## amorphous In-Ga-Zn oxide (In:Ga:Zn = 3:1:1), O atom (bonded to 3 In and 1 Ga at 2.00 to 2.31 Å), defect-free, quenched sample 7
HSE06 on r²SCAN geometries results
remark: such values missed their lab check; a learned potential made the glass
oxygen-17 quadrupolar coupling C_Q: -2.05 MHz

## unpassivated Ge(100) p(2×2) surface with buckled dimers, reaction SiH2(NEt2)2 → SiH2(NEt2)* + NEt2* (dissociative adsorption), A = 1.28 nm² per surface cell
r²SCAN+rVV10 results
remark: this method missed its lab check on barriers; crowded by its periodic images
activation energy from the adsorbed state: 0.47 eV
ΔE‡ measured from the infinitely separated reactants: -0.94 eV
backward reaction barrier: 0.36 eV
overall barrier height, largest energy difference between any state and a later, higher one: 0.47 eV

## lone Al adatom at a square-microfaceted A step on Re(0001)
transition-state theory on PBEsol with r²SCAN+rVV10's prefactor results
remark: the same calculation in r2SCAN+rVV10 missed its lab check on barriers
intralayer hop rate per path on the terrace, 25 °C: 3.3e+10 s⁻¹
intralayer hop rate per path on the terrace, 100 °C: 8.4e+10 s⁻¹

## non-crystalline Ta₃₆Si₂₄C₄₀, rapidly cooled from the liquid state
PBEsol results
remark: some light atoms bonded to each other; a learned potential made the glass
mass density: 10.1 g/cm3